SOGGA run on PtPd4Cu4 in I4/mmm, tetragonal, neutral Pt-on-Cu antisite, 27-atom cell, from the pure elements (remark: doubtful: it includes the strain energy of another functional's geometry) finished: formation energy = -0.03 eV
r²SCAN run on MgPt2Ga in I4/mmm, tetragonal, neutral vacant Ga site, 32-atom cell, from the pure elements finished: formation energy = 1.16 eV
HSE06 run on Ca3Cu4Si2 in C2/m, monoclinic, neutral Si interstitial, 27-atom cell, from the pure elements (remark: doubtful: it includes the strain energy of another functional's geometry) finished: formation energy = 0.06 eV
LAK run on HfTiN2 in P63/mmc, hexagonal, neutral vacant Hf site, 32-atom cell, from the pure elements (remark: doubtful: it includes the strain energy of another functional's geometry) finished: formation energy = 3.26 eV
SevenNet-0+D3(BJ) (machine-learned potential) run on SrLaAsS in R3m, neutral S interstitial, 28-atom cell, from the pure elements finished: formation energy = -0.08 eV
PBEsol run on Mg3Ir2RhIn3 in P-62m, neutral In-on-Ir antisite, 27-atom cell, from the pure elements (remark: doubtful) finished: formation energy = 0.52 eV
r²SCAN run on TlAt in Fm-3m, neutral At vacancy, 32-atom cell, Tl-rich (remark: doubtful) finished: formation energy = 1.29 eV
r²SCAN run on Mg2Rh2Zn in P4/mbm, neutral Mg-on-Zn antisite, 40-atom cell, from the pure elements finished: formation energy = 0.31 eV
r²SCAN run on HfCoGe in P4/nmm, tetragonal, neutral vacant Ge site, 24-atom cell, from the pure elements finished: formation energy = 3.50 eV
HSE06 run on Sc5In3N8 in Fmm2, orthorhombic, neutral vacant Sc site (site 4 of 4), 32-atom cell, from the pure elements (remark: doubtful: it includes the strain energy of another functional's geometry) finished: formation energy = 10.86 eV
r2SCAN+rVV10 run on Sc2TiZnN in P4/mmm, tetragonal, neutral N interstitial, 30-atom cell, from the pure elements finished: formation energy = -2.78 eV
optPBE-vdW run on Ba2IrCuO6 in I4/m, tetragonal, neutral vacant Ba site, 30-atom cell, from the pure elements (remark: not the ground state; doubtful: it includes the strain energy of another functional's geometry) finished: formation energy = 7.01 eV